Calculated properties

corundum-type cobalt sesquioxide was studied in r2SCAN+U, where its Raman scattering efficiency of the strongest peak above 50 cm⁻¹ equals 3238.6 10⁻⁹ per cm and steradian, its Raman efficiency summed over all non-longitudinal modes above 50 cm⁻¹ equals 10431.8 10⁻⁹ per cm and steradian, its area of the dominant Raman line normalised to that of the whole spectrum equals 31 % and its ω_max(Γ) without LO-TO splitting equals 714 cm^-1.